Simulation summary

HfTa3Pt8 [Immm, no. 71]
functional: MACE-MPA-0 (machine-learned potential)
energy of formation: -0.84 eV/atom